DFT results

At the r2SCAN+rVV10 level, PdNiGe (P4/nmm) shows a density of states within about 0.2 eV of the Fermi level of 0.159 states/eV per atom.